First-principles data

Q: What does DFT (PBEsol) give for intermetallic Sc<sub>3</sub>Zr [P-6m2]?
A: The density of electronic states g(E) within roughly 0.2 eV on either side of the Fermi level is 1.836 states/eV per atom, the mean Fermi velocity ⟨v<sub>F</sub>⟩ is 2.058 10⁵ m/s, the direction-averaged Drude plasma frequency is 3.583 eV, the in-plane Drude plasma frequency is 3.237 eV, the free-carrier plasma energy in the c direction is 4.191 eV and the directionally averaged resistivity–mean free path product is 9.832 10⁻¹⁶ Ω m².

Task: estimate the MACE-MPA-0 (machine-learned potential) result for Al<sub>4</sub>AsPSb<sub>2</sub> [I-42m].
Answer: shear modulus (VRH average) 30.91 GPa, aggregate Young's modulus Y (VRH) 80.03 GPa, C11 91.03 GPa, C12 49.90 GPa, C13 52.18 GPa and C33 94.23 GPa

Task: estimate the WC result for Cu2TlBSe4 [I-4].
Answer: enthalpy of formation -0.14 eV/atom

Task: estimate the DFT (PBEsol) result for Al4GeHfO10 [Amm2] (at 10 GPa).
Answer: lowest optical-branch frequency at the BZ center (negative for an imaginary mode) 123.1 cm⁻¹